DFT results

| compound | space group | method | computed band gap in LAK [eV] |
|---|---|---|---|
| RuOsTe4 | P2/m, monoclinic | LAK | 0.77 |